First-principles data

zinc-blende InP [F-43m], In on P's site, charge +3, spin 1/2, about Cs symmetry, nucleus: In with 4 P at 2.54 to 2.57 Å, 6.52 Å from the atom with the most spin, mean of 2 alike; r²SCAN on HSE06 geometries (remark: this charge is never the stable one; the isotropic part lacks core polarization; in a test radical the isotropic part was over 25% off the all-electron value); isotropic part of the ¹¹⁵In hyperfine interaction 17.1 MHz; ¹¹⁵In dipolar hyperfine coupling T (A∥ = A<sub>iso</sub> + 2T) 4.52 MHz